Simulation summary

Task: estimate the vdW-DF2 result for Ni3Sn2Bi [Cmcm].
Answer: density of states within about 0.4 eV of the Fermi level 0.526 states/eV per atom

Q: What does TM give for monoclinic Pb7SnS6Se2 [P2/m] ((100) plane strained biaxially by +3%, remaining dimensions unchanged)?
A: The computed band gap is 0.28 eV.

Task: estimate the DFT (LDA) result for monoclinic PdSnSe4 [C2/m] (starting from the P-1 structure).
Answer: volume 22.0 Å³/atom

Q: What does DFT-PBEsol give for tetragonal ordered Hf0.75Zr0.25O2 [P-4m2] (biaxially strained by -2% in the (110) plane)?
A: The lowest optical phonon at the zone centre (negative if imaginary) is 54.05 cm⁻¹, the mean electronic relative permittivity is 5.299 and the long-wavelength refractive index (mean over directions) is 2.302.

Task: estimate the SevenNet-l3i5 (machine-learned potential) result for CaH2 [P42/mnm].
Answer: energy of formation -0.45 eV/atom
As measured, CaH2 (Pnma) has a formation enthalpy of -192.5 kJ/mol, or -0.665 eV/atom (298 K).

Task: estimate the DFT (LDA) result for MgNbCu2 [Fm-3m].
Answer: energy of formation 0.09 eV/atom

Task: estimate the DFT-PBEsol result for tetragonal BiSbO4 [I41/amd] (same cell size and shape as BiVO4).
Answer: elastic constant C44 21.29 GPa

Task: estimate the HLE17 result for trigonal W3S4Se2 [P3m1].
Answer: computed smallest direct gap 0.720 eV